Calculations on Na$_2$MgSiSe$_4$ (I$\bar{4}$2m, No. 121) with DD-r²SCANH yield a calculated energy band gap of 4.00 eV.
With DFT-HSE06, we obtain for manganese ditelluride (P6$_3$/mmc, No. 194) (remark: not the ground state) a calculated energy band gap of 0.00 eV.
Calculations on MnPd8 (I4/mmm) with HSEsol yield a calculated energy band gap of 0.00 eV.
Calculations on copper indium aluminum sulfide (Cu$_2$InAlS$_4$) (I$\bar{4}$2m, No. 121) with DFT-HSE06 yield a calculated energy band gap of 1.79 eV.
With HSE06+D3(BJ), we obtain for indium telluride (In$_3$Te$_4$) (R$\bar{3}$m, No. 166) (+0.75% uniaxial strain along [1-100]) a calculated energy band gap of 0.00 eV.
Calculations on zinc-blende cadmium oxide (at 6 GPa) with TPSSh yield a calculated energy band gap of 0.46 eV. Experimentally, CdO (Fm-3m) at ambient pressure has an optical gap of 2.1 eV (mostly optical values, may exceed electronic gap).
With DFT-r2SCAN, we obtain for wurtzite InSb (P63mc) (-0.75% uniaxial strain along [0001]) (remark: doubtful: the gap is so narrow that the bands may be crossed or inverted) a calculated energy band gap of 0.10 eV. When unstrained InSb (sphalerite, F-43m) is measured, the band gap is 0.18 eV (at Γ).
With rMS-RPBEl, we obtain for the Zn-Au-Cu compound Zn$_5$AuCu$_2$ (I4/mmm, No. 139) a calculated energy band gap of 0.00 eV.